## orthorhombic Mg2CaTe3 in Cmcm, #63
PET-OMAD-S (machine-learned potential) results
remark: doubtful: the cell and its end members may not have kept one structure
ΔH_mix relative to MgTe (P63mc) and CaTe (P63mc): 45.65 meV/atom

## trigonal MgCa5Te6 in P31m, #157
optB88-vdW results
remark: doubtful: it includes the strain energy of another functional's geometry
ΔH_mix relative to MgTe (P63mc) and CaTe (P63mc): 24.93 meV/atom